Computed values

r²SCAN on HSE06 geometries run on baddeleyite (zirconium oxide), complex of Ge incorporated on the Zr sublattice and Nb incorporated on the Zr sublattice (GeZr–NbZr), charge -2, spin 1/2, about C1 symmetry, nucleus: Nb with 7 O at 2.00 to 2.28 Å, part of the defect and with the most spin (remark: transition-metal guests' couplings missed their lab check; much of the isotropic part may be the PAW potential's error; the PAW potential put a test molecule's isotropic part far off; the orbital term is left out, and may be large; in a test radical the isotropic part was over 25% off the all-electron value) finished: isotropic hyperfine parameter a(⁹³Nb) = -268 MHz